{"formula": "rhombohedral PtCrO₂", "sg": "#166", "xc": "DFT (PBEsol)", "remark": "not the ground state", "mean density of states in a window of roughly ±0.2 eV centred on EF [states/eV per atom]": 0.173, "spin polarization near the Fermi level [%]": -0.57, "largest local magnetic moment (spin contribution) [μB]": 2.765}
{"formula": "BaLaTi2O6", "sg": "Fm-3m", "xc": "DFT (PBEsol)", "mean density of states in a window of roughly ±0.2 eV centred on EF [states/eV per atom]": 0.245}
{"formula": "orthorhombic TiTaAl₂", "sg": "#47", "xc": "r2SCAN meta-GGA", "mean density of states in a window of roughly ±0.2 eV centred on EF [states/eV per atom]": 0.550, "average vF [10⁵ m/s]": 4.594}
{"formula": "rutile WO2", "sg": "P42/mnm", "xc": "DFT (PBE)", "mean density of states in a window of roughly ±0.2 eV centred on EF [states/eV per atom]": 0.251}